Simulation summary

YRh4Ag (F-43m) was studied in r²SCAN, where its imaginary part of the interband dielectric function at 3 eV equals 14 and its imaginary part of the interband dielectric function at 5 eV equals 7.8.

Within r²SCAN, AlNi5Fe2 (I4/mmm, tetragonal) is found to have an imaginary part of the interband dielectric function at 3 eV of 12 and an imaginary part of the interband dielectric function at 5 eV of 6.1.

Within r²SCAN, Rh12CaB6 (R-3m, rhombohedral) is found to have an imaginary part of the interband dielectric function at 0.5 eV of 87, an imaginary part of the interband dielectric function at 0.75 eV of 53, an imaginary part of the interband dielectric function at 1 eV of 39, an imaginary part of the interband dielectric function at 1.25 eV of 35, an imaginary part of the interband dielectric function at 1.5 eV of 32 and an imaginary part of the interband dielectric function at 2 eV of 22.

SrLaPd2Sb2 (P63/mmc) was studied in r²SCAN+rVV10, where its imaginary part of the interband dielectric function at 0.5 eV equals 23, its imaginary part of the interband dielectric function at 0.75 eV equals 15, its imaginary part of the interband dielectric function at 1 eV equals 8.8, its imaginary part of the interband dielectric function at 1.25 eV equals 13, its imaginary part of the interband dielectric function at 1.5 eV equals 13 and its imaginary part of the interband dielectric function at 2 eV equals 13.

RhCrNb2 (P4/mmm, tetragonal) was studied in r²SCAN, where its imaginary part of the interband dielectric function at 3 eV equals 24 and its imaginary part of the interband dielectric function at 5 eV equals 15.

Within r²SCAN, GaZn2Ca2 (C2/m, monoclinic) is found to have an imaginary part of the interband dielectric function at 0.5 eV of 66, an imaginary part of the interband dielectric function at 0.75 eV of 43, an imaginary part of the interband dielectric function at 1 eV of 31, an imaginary part of the interband dielectric function at 1.25 eV of 23, an imaginary part of the interband dielectric function at 1.5 eV of 23 and an imaginary part of the interband dielectric function at 2 eV of 16.

IrPrGe (Pnma, orthorhombic) was studied in r²SCAN, where its imaginary part of the interband dielectric function at 3 eV equals 17 and its imaginary part of the interband dielectric function at 5 eV equals 11.

Within r²SCAN, Co2Sc2Si (Immm, orthorhombic) is found to have an imaginary part of the interband dielectric function at 3 eV of 14 and an imaginary part of the interband dielectric function at 5 eV of 8.1.

Ir2Nb3Ta3 (Pmm2, orthorhombic) was studied in r²SCAN, where its imaginary part of the interband dielectric function at 3 eV equals 20 and its imaginary part of the interband dielectric function at 5 eV equals 11.

PdMo2Hf3 (Cmmm, orthorhombic) was studied in r²SCAN, where its imaginary part of the interband dielectric function at 0.5 eV equals 83, its imaginary part of the interband dielectric function at 0.75 eV equals 44, its imaginary part of the interband dielectric function at 1 eV equals 43, its imaginary part of the interband dielectric function at 1.25 eV equals 33, its imaginary part of the interband dielectric function at 1.5 eV equals 24 and its imaginary part of the interband dielectric function at 2 eV equals 17.

Within r²SCAN, Ir2TaScCa (I-4m2, tetragonal) is found to have an imaginary part of the interband dielectric function at 0.5 eV of 63, an imaginary part of the interband dielectric function at 0.75 eV of 32, an imaginary part of the interband dielectric function at 1 eV of 26, an imaginary part of the interband dielectric function at 1.25 eV of 18, an imaginary part of the interband dielectric function at 1.5 eV of 17 and an imaginary part of the interband dielectric function at 2 eV of 14.

Within r²SCAN, Al5Au2Ca (Immm, orthorhombic) is found to have an imaginary part of the interband dielectric function at 3 eV of 21 and an imaginary part of the interband dielectric function at 5 eV of 4.1.

La4Pt3 (R-3c) was studied in r²SCAN, where its imaginary part of the interband dielectric function at 0.5 eV equals 72, its imaginary part of the interband dielectric function at 0.75 eV equals 45, its imaginary part of the interband dielectric function at 1 eV equals 43, its imaginary part of the interband dielectric function at 1.25 eV equals 36, its imaginary part of the interband dielectric function at 1.5 eV equals 24 and its imaginary part of the interband dielectric function at 2 eV equals 14.

Within r²SCAN, Ga12PdY3 (P4/mmm, tetragonal) is found to have an imaginary part of the interband dielectric function at 3 eV of 15 and an imaginary part of the interband dielectric function at 5 eV of 6.9.

LaPd2GeP (I4mm) was studied in r²SCAN, where its imaginary part of the interband dielectric function at 3 eV equals 9.0 and its imaginary part of the interband dielectric function at 5 eV equals 8.0.

Within r²SCAN, Zn3SrGe2 (C2/m, monoclinic) is found to have an imaginary part of the interband dielectric function at 0.5 eV of 28, an imaginary part of the interband dielectric function at 0.75 eV of 34, an imaginary part of the interband dielectric function at 1 eV of 29, an imaginary part of the interband dielectric function at 1.25 eV of 28, an imaginary part of the interband dielectric function at 1.5 eV of 23 and an imaginary part of the interband dielectric function at 2 eV of 26.

Within r²SCAN, Sn3Au2Ba2 (Cmcm, orthorhombic) is found to have an imaginary part of the interband dielectric function at 3 eV of 12 and an imaginary part of the interband dielectric function at 5 eV of 5.8.

Pd2Rh2Ti3 (C2/m, monoclinic) was studied in r²SCAN, where its imaginary part of the interband dielectric function at 0.5 eV equals 62, its imaginary part of the interband dielectric function at 0.75 eV equals 55, its imaginary part of the interband dielectric function at 1 eV equals 44, its imaginary part of the interband dielectric function at 1.25 eV equals 32, its imaginary part of the interband dielectric function at 1.5 eV equals 27 and its imaginary part of the interband dielectric function at 2 eV equals 23.

Within r²SCAN, Ca2IrZn3Ga4 (P-4m2) is found to have an imaginary part of the interband dielectric function at 3 eV of 11 and an imaginary part of the interband dielectric function at 5 eV of 6.4.

Nb5Ta3 (P4/mmm, tetragonal) was studied in r²SCAN, where its imaginary part of the interband dielectric function at 0.5 eV equals 17, its imaginary part of the interband dielectric function at 0.75 eV equals 7.6, its imaginary part of the interband dielectric function at 1 eV equals 7.5, its imaginary part of the interband dielectric function at 1.25 eV equals 9.4, its imaginary part of the interband dielectric function at 1.5 eV equals 10 and its imaginary part of the interband dielectric function at 2 eV equals 12.

SnGaKTe3 (Cmcm, orthorhombic) was studied in r²SCAN+rVV10, where its imaginary part of the interband dielectric function at 3 eV equals 11 and its imaginary part of the interband dielectric function at 5 eV equals 9.0.

Within r²SCAN, WPd6Pt2 (C2/m) is found to have an imaginary part of the interband dielectric function at 0.5 eV of 116, an imaginary part of the interband dielectric function at 0.75 eV of 78, an imaginary part of the interband dielectric function at 1 eV of 70, an imaginary part of the interband dielectric function at 1.25 eV of 57, an imaginary part of the interband dielectric function at 1.5 eV of 48 and an imaginary part of the interband dielectric function at 2 eV of 36.

GaIr3La2Ge4 (P-4m2, tetragonal) was studied in r²SCAN, where its imaginary part of the interband dielectric function at 0.5 eV equals 62, its imaginary part of the interband dielectric function at 0.75 eV equals 40, its imaginary part of the interband dielectric function at 1 eV equals 26, its imaginary part of the interband dielectric function at 1.25 eV equals 32, its imaginary part of the interband dielectric function at 1.5 eV equals 23 and its imaginary part of the interband dielectric function at 2 eV equals 13.

Within r²SCAN, ThIr2Ge2 (P4/nmm) is found to have an imaginary part of the interband dielectric function at 0.5 eV of 34, an imaginary part of the interband dielectric function at 0.75 eV of 22, an imaginary part of the interband dielectric function at 1 eV of 22, an imaginary part of the interband dielectric function at 1.25 eV of 23, an imaginary part of the interband dielectric function at 1.5 eV of 21 and an imaginary part of the interband dielectric function at 2 eV of 16.

Within r²SCAN, RuCoNbSc (P4mm, tetragonal) is found to have an imaginary part of the interband dielectric function at 3 eV of 22 and an imaginary part of the interband dielectric function at 5 eV of 14.

AuIr2Mg4 (I4/mmm, tetragonal) was studied in r²SCAN, where its imaginary part of the interband dielectric function at 0.5 eV equals 59, its imaginary part of the interband dielectric function at 0.75 eV equals 21, its imaginary part of the interband dielectric function at 1 eV equals 18, its imaginary part of the interband dielectric function at 1.25 eV equals 16, its imaginary part of the interband dielectric function at 1.5 eV equals 15 and its imaginary part of the interband dielectric function at 2 eV equals 16.

CuPt2La2 (C2/m, monoclinic) was studied in r²SCAN, where its imaginary part of the interband dielectric function at 3 eV equals 14 and its imaginary part of the interband dielectric function at 5 eV equals 7.8.

Au2Sr (I4_1/amd, tetragonal) was studied in r²SCAN, where its imaginary part of the interband dielectric function at 3 eV equals 7.1 and its imaginary part of the interband dielectric function at 5 eV equals 5.5.

Within r²SCAN, Au4Sc3Si4 (Immm, orthorhombic) is found to have an imaginary part of the interband dielectric function at 0.5 eV of 35, an imaginary part of the interband dielectric function at 0.75 eV of 21, an imaginary part of the interband dielectric function at 1 eV of 21, an imaginary part of the interband dielectric function at 1.25 eV of 21, an imaginary part of the interband dielectric function at 1.5 eV of 23 and an imaginary part of the interband dielectric function at 2 eV of 23.

Ga6Ca5Sr (Cmmm, orthorhombic) was studied in r²SCAN, where its imaginary part of the interband dielectric function at 3 eV equals 8.7 and its imaginary part of the interband dielectric function at 5 eV equals 4.4.

TiSbS4 (C2/m, monoclinic) was studied in r²SCAN+rVV10, where its imaginary part of the interband dielectric function at 0.5 eV equals 0.02, its imaginary part of the interband dielectric function at 0.75 eV equals 0.19, its imaginary part of the interband dielectric function at 1 eV equals 2.4, its imaginary part of the interband dielectric function at 1.25 eV equals 11, its imaginary part of the interband dielectric function at 1.5 eV equals 10 and its imaginary part of the interband dielectric function at 2 eV equals 5.2.

Th3P4-type La3Te4 was studied in r²SCAN+rVV10, where its imaginary part of the interband dielectric function at 0.5 eV equals 6.0, its imaginary part of the interband dielectric function at 0.75 eV equals 12, its imaginary part of the interband dielectric function at 1 eV equals 3.4, its imaginary part of the interband dielectric function at 1.25 eV equals 2.7, its imaginary part of the interband dielectric function at 1.5 eV equals 3.0 and its imaginary part of the interband dielectric function at 2 eV equals 2.1.